First-principles data

DFT-r2SCAN gives La₂Se₂HF (space group P6̄m2) an electron band mass of 0.44 m0.
r2SCAN+rVV10 gives LiCuAl₂Se₂S₂ (space group C2) an electron band mass of 0.32 m0.
DFT (LDA) gives NaBCl4 (space group Cmcm) an electron band mass of 0.43 m0.
DFT-PBEsol gives Au2CdSiS4 (space group I-42m) an electron band mass of 0.08 m0.
DFT-r2SCAN predicts that Al₅Ga₂P₆As (space group R3m) (at 1 GPa) has an electron band mass of 0.34 m0.
SCAN predicts that chalcopyrite CuBSe₂ (at 12 GPa) has an electron band mass of 0.40 m0.
DFT-HSE06 gives NaCuBi₂O₂Se₂ (space group P4̄m2) an electron band mass of 0.29 m0.
rev-vdW-DF2 predicts that CNH₆F (space group R3m) has an electron band mass of 0.95 m0.
PBEsol+D3(BJ) gives Ba₂SiO₄ (space group P2₁/m) (ε_biax = -2.4% in the (100) plane) an electron band mass of 0.45 m0.
DFT-PBEsol gives Sr₂Zr₃O₈ (space group C2/m) (at 12 GPa) an electron band mass of 1.15 m0.
DFT-r2SCAN gives Cu₂CdTiTe₄ (space group I4̄2m) an electron band mass of 0.77 m0.
GLLB-SC gives NaTaO3 (space group Cmmm) an electron band mass of 0.64 m0.